DFT results

| Formula | Space group | Method | Theoretical band gap [eV] |
|---|---|---|---|
| tetragonal MgCd2ZnTe4 | I-4, tetragonal | GW (G0W0@r2SCAN) | 2.51 |